1. MnMoFe$_2$As$_4$ (Pm): DFT-r2SCAN total magnetic moment per atom 1.01 Bohr magnetons per atom
2. Hf$_2$TiVO$_8$ (Pmm2), -1.6% uniaxial deformation along [010]: DFT-r2SCAN density of states within about 0.4 eV of the Fermi energy 0.138 states/eV per atom, DOS spin polarization near E$_F$ 99.08 %, maximum local spin moment 1.034 Bohr magnetons, strain energy per atom 2.959 meV per atom, uniaxial stress (tension positive) -4.643 GPa
3. ordered Cs$_2$CaCl$_2$I$_{0.5}$Br$_{1.5}$ (Amm2), -1% uniaxial deformation along [010]: DFT-PBEsol strain energy per atom 0.389 meV per atom, uniaxial stress (tension positive) -0.297 GPa
4. Y$_4$IrTe$_3$ (Cmmm): SevenNet-l3i5 (machine-learned potential) V/N 29.2 Å^3/atom
5. Co4PtRh3 (R3m), on the lattice of Co4PtMn3: DFT-PBEsol total magnetic moment per atom 0.81 Bohr magnetons per atom
6. C$_5$H$_8$S$_3$ (C2/c): r²SCAN+D3(BJ) V/N 11.7 Å^3/atom
7. Ni3FePt4 (P4/mmm): PBEsol+DMFT largest screened d-shell local moment in the paramagnetic phase 2.692 Bohr magnetons, max. instantaneous d moment 2.901 Bohr magnetons
8. Rh6Pt (C2/m): MS1 density of states within about 0.2 eV of the Fermi energy 1.217 states/eV per atom
9. In$_5$AlP$_6$ (Pm), biaxially strained by +1.5% in the (010) plane: DFT-HSE06 V/N 25.2 Å^3/atom
10. orthorhombic MnAl$_6$, -1.6% uniaxial deformation along [010]: DFT-PBEsol V/N 14.9 Å^3/atom
11. BaSr$_3$O$_3$ (Imm2), biaxially strained by +1% in the (001) plane: PBEsol+D3(BJ) computed electronic band gap 0.27 eV
12. AgAl4 (R-3m): HISS density of states within about 0.2 eV of the Fermi energy 0.242 states/eV per atom